Simulation summary

Nb4Se3S5 (Cm), ordered, space group Cm, 50% unlike pairs by r2SCAN+D3(BJ) => density 5.215 g/cm³, mean distance to the nearest neighbour 2.500 Å, lattice constant a 11.82 Å, lattice constant b 6.834 Å, lattice constant c 6.063 Å, β of the conventional cell 90.29 °
strontium lead hafnium oxide SrPbHf2O6 (Pmma), ordered, space group Pmma, 67% unlike pairs by r2SCAN meta-GGA => density 9.067 g/cm³, mean distance to the nearest neighbour 2.174 Å, lattice constant a 8.134 Å, lattice constant b 5.791 Å, lattice constant c 5.816 Å
ThS2 (P4/nmm) by DFT (PBEsol) => density 7.439 g/cm³, mean distance to the nearest neighbour 2.789 Å, lattice constant a 4.275 Å, lattice constant c 7.235 Å, mean distance from the Th site to its 9 nearest neighbours 2.945 Å; vs expt.: ThS2 (Pnma): density 7.36 g/cm³ (theoretical density)
intermetallic Sr2PdGa3 (P63/mmc) by r2SCAN meta-GGA => density 6.187 g/cm³, mean distance to the nearest neighbour 2.893 Å, lattice constant a 5.853 Å, lattice constant c 8.882 Å, shortest distance from Pd to another atom 2.721 Å
C8H4Sb2 (P21/c) by HSE06+D3 => density 2.334 g/cm³, mean distance to the nearest neighbour 1.279 Å, lattice constant a 4.947 Å, lattice constant b 9.935 Å, lattice constant c 11.02 Å, β of the conventional cell 115.4 °
Zn4S2SeTe (R3m) by r2SCAN meta-GGA => density 5.938 g/cm³, mean distance to the nearest neighbour 2.597 Å, lattice constant a 3.717 Å, lattice constant c 37.32 Å, mean distance from the Zn site to its 6 nearest neighbours 2.655 Å
intermetallic Rh7Au (Fm-3m) by r2SCAN meta-GGA => density 13.44 g/cm³, mean distance to the nearest neighbour 2.716 Å, lattice constant a 7.682 Å, mean distance from the Au site to its 12 nearest neighbours 2.716 Å
mercury tin sulfide HgSnS2 (Amm2) by r2SCAN+rVV10 => density 7.021 g/cm³, mean distance to the nearest neighbour 2.686 Å, lattice constant a 3.946 Å, lattice constant b 3.808 Å, lattice constant c 12.07 Å, mean distance from the Hg site to its 5 nearest neighbours 2.797 Å
Pb2SeTe (P-3m1) by r2SCAN meta-GGA => density 6.500 g/cm³, mean distance to the nearest neighbour 3.076 Å, lattice constant a 5.352 Å, lattice constant c 25.58 Å, mean distance from the Pb site to its 4 nearest neighbours 3.102 Å
potassium silver gold sulfide K2AgAuS2 (Pmmn) by DFT (PBEsol) => density 5.091 g/cm³, mean distance to the nearest neighbour 2.732 Å
intermetallic Pt5Ni7 (Cm) by DFT (PBEsol) => density 15.39 g/cm³, mean distance to the nearest neighbour 2.502 Å, lattice constant a 11.05 Å, lattice constant b 3.682 Å, lattice constant c 8.239 Å, β of the conventional cell 116.8 °
CsScSSe (R3m) by HSE06 hybrid DFT => density 4.362 g/cm³, mean distance to the nearest neighbour 2.870 Å, lattice constant a 3.961 Å, lattice constant c 24.28 Å, mean distance from the Cs site to its 6 nearest neighbours 3.485 Å
MgCdGe2P3As (P1) by r2SCAN meta-GGA => density 4.085 g/cm³, mean distance to the nearest neighbour 2.399 Å, lattice constant a 5.785 Å, lattice constant b 5.831 Å, lattice constant c 6.778 Å, mean distance from the Mg site to its 4 nearest neighbours 2.549 Å
intermetallic LiMgPdSn (P4222) by r2SCAN meta-GGA => density 6.204 g/cm³, mean distance to the nearest neighbour 2.772 Å, lattice constant a 6.528 Å, lattice constant c 6.441 Å
Cu7S5SeTe (R3m) by r2SCAN meta-GGA => density 5.183 g/cm³, mean distance to the nearest neighbour 2.259 Å, lattice constant a 3.672 Å, lattice constant c 66.82 Å, mean distance from the Cu site to its 4 nearest neighbours 2.304 Å
WPt2S4Se2 (P3m1) by r2SCAN+rVV10 => density 7.977 g/cm³, mean distance to the nearest neighbour 2.429 Å, lattice constant a 3.503 Å, lattice constant c 16.85 Å, mean distance from the W site to its 6 nearest neighbours 2.513 Å
CO2 (C2/m) by HSE06 hybrid DFT => density 2.424 g/cm³, mean distance to the nearest neighbour 1.369 Å, lattice constant a 8.700 Å, lattice constant b 11.91 Å, lattice constant c 7.229 Å, β of the conventional cell 105.0 °; vs expt.: CO2 (solid, Pa-3): density 1.563 g/cm³ (dry ice)
intermetallic LiHfRh4Zn2 (P4/mmm) by r2SCAN meta-GGA => density 10.74 g/cm³, mean distance to the nearest neighbour 2.619 Å, lattice constant a 4.312 Å, lattice constant c 6.054 Å, mean distance from the Li site to its 14 nearest neighbours 2.827 Å
vanadium nitride VN4 (P-1) by r2SCAN meta-GGA (remark: not the ground state) => density 4.159 g/cm³, mean distance to the nearest neighbour 1.489 Å, lattice constant a 3.032 Å, lattice constant b 3.811 Å, lattice constant c 4.084 Å, mean distance from the V site to its 6 nearest neighbours 2.127 Å
intermetallic TiRuNi3In3 (Amm2) by DFT (PBEsol) => density 9.369 g/cm³, mean distance to the nearest neighbour 2.589 Å, lattice constant a 4.324 Å, lattice constant b 8.953 Å, lattice constant c 6.131 Å, mean distance from the In site to its 14 nearest neighbours 2.868 Å
LiHgSeH (R-3m) by HSE06 hybrid DFT => density 6.374 g/cm³, mean distance to the nearest neighbour 2.199 Å, lattice constant a 4.090 Å, lattice constant c 31.02 Å, mean distance from the Hg site to its first shell of neighbours 1.729 Å
intermetallic ZrPdPtTl (F-43m) by r2SCAN meta-GGA => density 13.51 g/cm³, mean distance to the nearest neighbour 2.878 Å, lattice constant a 6.647 Å, mean distance from the Pt site to its 8 nearest neighbours 2.878 Å
intermetallic CrRh4NiZn2 (P4/mmm) by DFT (PBEsol) => density 10.64 g/cm³, mean distance to the nearest neighbour 2.574 Å, lattice constant a 3.836 Å, lattice constant c 6.926 Å, mean distance from the Zn site to its 8 nearest neighbours 2.584 Å
europium lanthanum palladium arsenide EuLaPd2As2 (P-3m1) by DFT (PBEsol) => density 8.443 g/cm³, mean distance to the nearest neighbour 2.717 Å, lattice constant a 4.311 Å, lattice constant c 7.988 Å, mean distance from the Eu site to its 12 nearest neighbours 3.181 Å